Computed values

crystal; space group; case; method; E_vac − E_VBM [eV]
Be2GeSiN4; I-4; (102) surface, ending in Be2GeSiN4 over Be2GeSiN4, from the bulk band edges; hybrid DFT (HSE06); 7.32
(10-2)-oriented SrMgP3O2N5 surface; P21/c, #14; PN termination above O, from the bulk band edges; DFT (r2SCAN); 5.65
(20-1)-oriented Cu3In2GaSe6 surface; C2, #5; 3 Se termination above Cu3InGa2, from the bulk band edges; DFT (r2SCAN); 5.05
(101)-oriented β-Ca3Al2N4 surface; -; Al termination above N, from the bulk band edges; DFT (r2SCAN); 3.16